Calculated properties

According to r2SCAN meta-GGA, Ba2V3O9 (space group P21) has a bulk modulus of 54 GPa.
At the r2SCAN meta-GGA level, Th3Si2 (space group P4/mbm) shows a bulk modulus of 92 GPa.